Simulation summary

## O/Cu(111) with 18.2 O atoms nm⁻² adsorbed on the originally clean surface, reaction 1/2 O2(g) → O(surface), surface unit cell of 0.66 nm²
rev-vdW-DF2//r2SCAN+rVV10 results
remark: r2SCAN+rVV10 missed its lab check; a rebuilt layer, which a real surface needn't reach; r2SCAN+rVV10's magnetism here may be an artefact
mean energy change of the reaction on going from zero to this coverage: -1.38 eV
average ΔE of reaction over the coverage range from 13.7 per nm² to the present coverage: -1.12 eV

## rearranged form of α-cristobalite SiO2(101) with NH2, after replacing 3.7 NH2 per nm² by Cl, reaction NH2(surface) + HCl(g) → Cl(surface) + NH3(g), surface unit cell of 1.63 nm²
r2SCAN+rVV10 results
remark: not checked against measurements; the surface is metastable, as it has a lower form
mean energy change of the reaction on going from zero to this coverage: -0.29 eV
average ΔE of reaction over the coverage range from 2.5 per nm² to the present coverage: -0.26 eV

## initially bare β-Si3N4(10-10), after adsorbing 2.3 HF per nm², reaction HF(g) → HF(surface, split or whole), 1.32 nm² cell
rev-vdW-DF2//r2SCAN+rVV10 results
remark: not checked against measurements; a rebuilt layer, which a real surface needn't reach
mean energy change of the reaction on going from zero to this coverage: -4.58 eV
average ΔE of reaction over the coverage range from 1.5 per nm² to the present coverage: -4.68 eV

## Si0.5Ge0.5(100)-(2×1):Cl surface (one Cl on each dimer atom) with 19.6 O per nm² then adsorbed, reaction H2O(g) → O(surface) + H2(g), surface unit cell of 1.23 nm²
rev-vdW-DF2//r2SCAN+rVV10 results
remark: r2SCAN+rVV10 missed its lab check on metals; a rebuilt layer, which a real surface needn't reach; one random arrangement of the alloy
mean energy change of the reaction on going from zero to this coverage: -1.34 eV

## 5.7 HCl/nm² adsorbed on hydroxylated monoclinic HfO2(001) with an initial bridging-OH coverage of 7.6 nm⁻², reaction HCl(g) → HCl(surface, split or whole), surface unit cell of 1.05 nm²
RPBE//r2SCAN+rVV10 results
remark: not checked against measurements; a rebuilt layer, which a real surface needn't reach
mean energy change of the reaction on going from zero to this coverage: -0.40 eV
average ΔE of reaction over the coverage range from 3.8 per nm² to the present coverage: 0.19 eV

## Si(111) terminated with 1 ML Cl (one per top Si atom) and carrying an extra 10.4 Cl/nm², reaction 1/2 Cl2(g) → Cl(surface), surface unit cell of 1.15 nm²
HSE06//r2SCAN+rVV10 results
remark: r2SCAN+rVV10 missed its lab check on metals; a rebuilt layer, which a real surface needn't reach
mean energy change of the reaction on going from zero to this coverage: -1.35 eV
average ΔE of reaction over the coverage range from 6.9 per nm² to the present coverage: -1.90 eV

## AlN(10-10), with one F on each top Al and one H on each top N, after replacing 2.2 N per nm² by 3 F each, reaction N(surface) + 3 HF(g) → 3 F(surface) + NH3(g), surface unit cell of 0.93 nm²
HSE06//r2SCAN+rVV10 results
remark: not checked against measurements; a rebuilt layer, which a real surface needn't reach
mean energy change of the reaction on going from zero to this coverage: -2.05 eV
average ΔE of reaction over the coverage range from 1.1 per nm² to the present coverage: -2.10 eV

## initially bare Al(111), after adsorbing 1.2 I per nm², reaction 1/2 I2(g) → I(surface), 0.83 nm² cell
r2SCAN+rVV10 results
remark: this method missed its lab check
mean energy change of the reaction on going from zero to this coverage: -1.46 eV

## H/Mo(110) with 28.6 H atoms nm⁻² adsorbed on the originally clean surface, reaction H(g) → H(surface), surface unit cell of 0.84 nm²
RPBE//r2SCAN+rVV10 results
remark: r2SCAN+rVV10 missed its lab check; a rebuilt layer, which a real surface needn't reach
mean energy change of the reaction on going from zero to this coverage: -2.44 eV